First-principles data

amorphous In-Ga-O with In:Ga = 1:5, In atom (bonded to 6 O at 2.13 to 2.64 Å), quenched structure 2, no defects | HSE06 on r²SCAN geometries (remark: such values missed their lab check, which had only other elements; a learned potential made the glass) | ¹¹⁵In NQCC (C_Q): 303 MHz
Zr on W's site in free-standing monolayer 2H-WS2 | r²SCAN+rVV10 (remark: depends on the cell's size; such values missed their lab check) | (0/+) defect level above the top of the valence band: -0.20 eV | (0/+) defect level below the bottom of the conduction band: 2.17 eV | absolute (+1/0) transition level (vacuum level = 0): -6.15 eV
gaseous RuF3(NH2)⁻, quartet, anion of: amidotrifluororuthenium | ωB97X-D3(BJ) | Hirshfeld-integrated spin density on the amide (NH2) ligand: 0.20
diamond cubic Si in Fd-3m, B on Si's site next to interstitial Mn, charge +1, C3v symmetry, local vibrational mode: the only one | DFT (r2SCAN) | ω_harm: 654 1/cm | vibrational wavenumber in the harmonic approximation using a cell with 64 sites and a single k point: 660 1/cm | harmonic local-mode frequency with boron-10 substituted for the defect's boron-11 atom: 682 1/cm | wavenumber ν̃ in the harmonic approximation (Si-30 replacing one Si-28 atom 2.10 Å away from the defect's B): 652 1/cm